rev-vdW-DF2 run on reaction Ru(EtCp)(dmpd)* → Ru(cyclo[C(CHCH3)CHCHCHCH])(dmpd)* + H* on Ru(0001) precovered with 0.6 dmpd per nm², 1.59 nm² cell, dmpd: 2,4-dimethylpentadienyl finished: C-H distance in the transition state (breaking bond) = 1.43 Å, magnitude of the transition state's imaginary frequency (rigid slab) = 799 cm-1, net Bader charge on the adsorbate in the transition state = -0.17 e, zero-point correction to the forward barrier = -0.16 eV